(0001) LiMgCr6GaC3 surface in P3m1, trigonal by r²SCAN -> E_surf 0.70 J/m2
(001) Sc4Co2Pd5Sn4 surface in P-42m, tetragonal by r²SCAN -> E_surf 1.31 J/m2
(210) B20 manganese silicide surface by PBEsol -> E_surf 2.60 J/m2
(01-15) TaRe2C2 surface in R-3m, rhombohedral by r²SCAN -> E_surf 3.50 J/m2
CsAuHg in Pnma, (100) surface by r²SCAN -> E_surf 0.20 J/m2
TaNb7Mn16Sn8 in I4mm, (001) surface by r²SCAN -> E_surf 1.36 J/m2
transjordanite (dinickel phosphide), (11-21)-oriented surface, non-spin-polarized by r²SCAN -> E_surf 1.06 J/m2
(011) RbCuHfS3 surface in Cmcm, orthorhombic by r²SCAN -> E_surf 0.48 J/m2
(001) Zr4V3CrAs4 surface in Pm, monoclinic by r²SCAN -> E_surf 1.99 J/m2
(1-10) ZnGe2(NH3)2(CH3)2SeS3 surface in P1, triclinic by r²SCAN -> E_surf 0.16 J/m2
Ta3Ni4Sn4 in I-42m, (001) surface, no spin by r²SCAN -> E_surf 1.81 J/m2
(0001) Ra2Ba4Au3Sb3 surface in P-3m1, trigonal by r2SCAN+rVV10 -> E_surf 0.55 J/m2
(20-21) LiLaGe surface in P63mc, hexagonal by r²SCAN (remark: perhaps lowered by a distortion) -> E_surf 0.97 J/m2
(110) LaCr2Th2N6 surface in I4/mmm, tetragonal by PBEsol -> E_surf 1.50 J/m2
(103) Ni3CdZn4 surface in I-42m, tetragonal, non-spin-polarized by r2SCAN+rVV10 -> E_surf 0.26 J/m2
(10-10) Nb4Mn6CoSi surface in P-3m1, trigonal, non-spin-polarized by PBEsol -> E_surf 3.41 J/m2
(110) MgSn3Te4 surface in Pm-3m, cubic by r2SCAN+rVV10 -> E_surf 0.38 J/m2
(01-15) LiCoNi4Ga2 surface in R-3m, rhombohedral by PBEsol -> E_surf 1.80 J/m2
Cr2GeN in Cmcm, (110) surface by r²SCAN -> E_surf 1.00 J/m2
(10-2) K4AgTeS2 surface in C2, monoclinic by r²SCAN -> E_surf 0.32 J/m2
BiHg3SeS3Br in Pm, (001) surface by r2SCAN+rVV10 -> E_surf 0.13 J/m2
(10-11) Fe3Ga2 surface in R-3m, rhombohedral by r²SCAN -> E_surf 1.63 J/m2
(10-10) ScMgCBr surface in P63mc, hexagonal by r²SCAN -> E_surf 0.82 J/m2
(120) BiSbCl8 surface in P2, monoclinic by r2SCAN+rVV10 -> E_surf 0.12 J/m2